compound, space group, theory, mean Bader charge (Pd) [e], mean Bader charge (Pt) [e], mean Bader charge (Au) [e]
AuPd₅Pt₄, P4/mmm, r²SCAN, 0.13, -0.13, -0.09